HSE03 run on Mg2LaPd2 (space group I4/mmm) finished: calculated band gap = 0.00 eV